Computed values

| Crystal | Symmetry | System | Functional | Remark | Eb of interstitial He to the vacancy (no ZPE, Eb > 0 for attraction) [eV] | Zero-point-corrected vacancy binding energy E_bind of interstitial He (ZPE from r2SCAN, positive when binding is favorable) [eV] |
|---|---|---|---|---|---|---|
| trigonal Ta2N | P-31m | V_Ta–He complex, nearest neighbors of He: 3 N | RPBE on rescaled r2SCAN geometries | not checked against measurements | 3.70 | 3.71 |
| tetragonal Ru2Al3 | I4/mmm | V_Al–He complex, minimum-energy V_Al site, local environment of He: 9 Al, 5 Ru | RPBE on rescaled r2SCAN geometries | not checked against measurements | 2.57 | 2.58 |